Computed values

HSE06 + one-dimensional multiphonon theory gives F on O's site next to a vacancy of O in monoclinic HfO2 (space group P21/c) (on the O site with 4 Hf neighbours at a mean 2.20 Å and the O site with 3 Hf neighbours at a mean 2.08 Å, net spin 1 μB at charge +2 and 0 μB at charge +1, in a metastable form at charge +2) (remark: the pair isn't bound at some charges; other routes probably dominate; such values missed their lab check badly, and real capture can be far faster) a direct multiphonon capture cross-section at 300 K (electron capture at charge +2) of 4.6e-18 cm², a direct multiphonon capture cross-section at 150 K (electron capture at charge +2) of 1.1e-18 cm², a direct multiphonon capture cross-section at 450 K (electron capture at charge +2) of 2.1e-17 cm², a direct multiphonon capture coefficient at 300 K (electron capture at charge +2) of 4.3e-11 cm³/s and an activation energy of the capture cross-section near 300 K (electron capture at charge +2) of 0.08 eV.

B2GP-PLYP-D3(BJ)//ωB97X-D3(BJ) predicts that the gas-phase dissociative ionization e⁻ + InMe2(OCH2CF3) → InMe(OCH2CF3) + CH3⁺ + 2 e⁻ (remark: not checked against measurements) has a thermochemical threshold energy at 0 K of 12.39 eV.

ωB97X-D3(BJ) predicts that gaseous Ga(EtCp)Me⁻ (singlet, rearranged, anion of: (ethylcyclopentadienyl)(methyl)gallium) has a shortest Ga-C distance of 2.112 Å.

HSE06 on r2SCAN geometries gives InP (F-43m) with Ge on 6.25% of the In sites (1.2×10²¹ cm⁻³) (periodic array of neutral dopants, at the undoped r2SCAN+rVV10 lattice, no spin-orbit coupling) (remark: not checked against measurements) a theoretical band gap of the undoped host of 1.393 eV.

ωB97X-D3(BJ) gives the gas-phase oxidative addition CuCl + H2O → CuH(OH)Cl a Hirshfeld charge on the Cu in the first reactant of 0.42 e, a O-H distance (reacting bond in the second reactant) of 0.96 Å, a O-H Mayer bond order (reacting bond in the second reactant) of 1.00 and a Hirshfeld charge on the O in the second reactant of -0.33 e.

DD-PBE0 on HSE06 geometries gives a Si vacancy defect in 4H-SiC (4H polytype, charge -1, spin 3/2, on the hexagonal site of Si, about C3v symmetry, nucleus: C with 4 Si at 1.88 to 1.91 Å, 2.96 Å from the atom with the most spin, mean of 6 alike) an isotropic ¹³C hyperfine coupling a of 4.14 MHz, an axial ¹³C hyperfine coupling b (A∥ = a + 2b) of 1.40 MHz and a net spin on the atom (in its Voronoi cell) of 0.036 electrons.

rev-vdW-DF2 gives CH2CHC on Si-terminated hexagonal MoSi2(10-11) (remark: this method missed its lab check) a formation energy (against CH4(g) and H2(g)) of 3.00 eV.

r²SCAN gives the C interstitial in beta-Ga2O3 (space group C2/m, #12) (global-minimum configuration found for each charge state) (remark: not checked against measurements) a transition level above valence band (+2/0) of 2.46 eV, a pressure coefficient of the transition level's height above the valence band (+2/0) of 6 meV/GPa and a pressure coefficient of the transition level's depth below the conduction band (+2/0) of 39 meV/GPa.

HSE06 (partly with r2SCAN force constants) + T-matrix and Boltzmann transport gives Bi on the Zn site in ZnO (charge state +1, free-carrier scattering neglected, defect concentration 1 × 10²⁰ cm⁻³) (remark: the same calculation in r2SCAN missed its lab check on dopants that give free carriers; the defect's scattering is probably a little low) a lattice thermal conductivity at 300 K (perpendicular to c) of 24.0 W/(m K) and a lattice thermal conductivity at 300 K (along c) of 25.9 W/(m K).

r2SCAN+rVV10 predicts that Hf0.5Zr0.5O2 (polar orthorhombic, No. 29) doped with La on 6.25% of cation sites and F on 3.12% of anion sites (cell and ions relaxed to zero stress, single Hf15Zr15La2O62F2 SQS cell) (remark: not checked against measurements) has a Hill bulk modulus of 208 GPa and a Hill shear modulus of 103 GPa.

r2SCAN+rVV10 predicts that wurtzite Al0.75Sc0.25N containing 8.33 at.% boron relative to total cations (σ = 0, Al32Sc12B4N48 SQS (one configuration), homogeneous P reversal, wurtzite → h-BN-like → inverted wurtzite) (remark: not checked against measurements) has a switching barrier of 165.3 meV per formula unit and an energy of the reversed state relative to the start, with the dopants left in place of 10.3 meV per formula unit.

r2SCAN ΔSCF on r2SCAN+rVV10 geometries predicts that a C atom (bonded to 3 F and C; C-F 1.32 to 1.36 Å, C-C 1.55 Å) of intact adsorbed hexafluoroacetylacetone (enol) on β-Si3N4(0001) with 6.0 NH2 and 6.0 NH per nm² (coverage 0.67 per nm²) (remark: not checked against measurements; at best metastable, as a reacted form is lower; less sure, as electrons probably drifted into a level that the hole pulls down) has a core-level C 1s binding-energy shift (relative to C bonded to 3 F and C in gaseous Hhfac, 1.34, 1.34, 1.34 and 1.52 Å from its heavy neighbours) of -3.22 eV and a final-state (screening) part of the C 1s shift (relative to C bonded to 3 F and C in gaseous Hhfac, 1.34, 1.34, 1.34 and 1.52 Å from its heavy neighbours) of -1.21 eV.

a collision-limit estimate on PBE0-D3(BJ) gives the gas-phase reaction TaCl4(NC4H8) → TaCl4 + NC4H8 (NC4H8: pyrrolidino) (remark: not checked against measurements) a log10 of an upper bound on the high-pressure rate constant in s⁻¹ (200 °C) of -13.5, a log10 of an upper bound on the high-pressure rate constant in s⁻¹ (300 °C) of -7.7 and a log10 of an upper bound on the high-pressure rate constant in s⁻¹ (400 °C) of -3.6.

r2SCAN+rVV10//rev-vdW-DF2 predicts that the reaction 2 MoOF4(g) + 6 HI(g) → Mo(s) + MoO2F2(g) + 3 I2(g) + 6 HF(g) (remark: this method missed its lab check, putting depositions too far uphill) has an electronic reaction energy of 2.55 eV, a reaction free energy with each gas at 1 bar (200 °C) of 1.74 eV, a reaction free energy with each gas at 1 bar (300 °C) of 1.48 eV and a reaction free energy with each gas at 1 bar (400 °C) of 1.22 eV.

LAK on r2SCAN geometries predicts that a Ga atom (bonded to 4 O; 3.34 Å from the defect) at interstitial H (charge +1; as a hydroxyl; nearest metals In at 2.6 Å, In at 2.7 Å, Ga at 2.8 Å, In at 2.8 Å and Ga at 2.9 Å) in indium gallium oxide (amorphous, 1 In per 1 Ga) (remark: such values missed their lab check; a learned potential made the glass) has a quadrupole coupling C_Q of ⁷¹Ga of -10.1 MHz.

PBE0-D3(BJ) on r2SCAN+rVV10 geometries gives one H2 molecule in amorphous organosilicate dielectric (SiCOH) averaging 0.67 methyl groups per silicon atom (simulated as Si27C18O45H54) (closest guest–host pair H···O at 2.29 Å, in one cell's bottleneck, bounded by a ring of 11 Si plus 11 O and centred 1.8 Å from the nearest atom of the glass without the guest) (remark: not checked against measurements; the glass is a bond-switching model; the top is approximate, as no saddle converged) a barrier to permeation (highest point of the easiest path through the glass, relative to the free gas) of 0.26 eV and a barrier to diffusion (highest point of the easiest path through the glass, relative to the lowest site) of 0.39 eV.